crystal  space group  case  method  result
Ca3MoO6  C2/m  -  HSE06 hybrid DFT  lattice constant a 9.706 Å; lattice constant b 5.712 Å; lattice constant c 5.653 Å; density 3.969 g/cm³; mean distance to the nearest neighbour 2.029 Å; β of the conventional cell 123.5 °
trigonal Ni5Co4Ru  P3m1, No. 156  -  GGA-PBEsol  lattice constant a 2.499 Å; lattice constant c 19.95 Å; density 9.698 g/cm³; mean distance to the nearest neighbour 2.445 Å
tetragonal Ga2AuRh4Fe  P4/mmm, No. 123  -  GGA-PBEsol  lattice constant a 4.057 Å; lattice constant c 6.725 Å; density 12.06 g/cm³; mean distance to the nearest neighbour 2.597 Å; shortest distance from Au to its first shell of neighbours 2.716 Å; longest distance from Au to its first shell of neighbours 2.868 Å
orthorhombic Ru2MoZr3Si3  Amm2, No. 38  uniaxially strained by -1% along [001]  r2SCAN meta-GGA  lattice constant a 3.517 Å; lattice constant b 11.90 Å; lattice constant c 6.898 Å; density 7.550 g/cm³; mean distance to the nearest neighbour 2.580 Å; shortest distance from Si to its first shell of neighbours 2.441 Å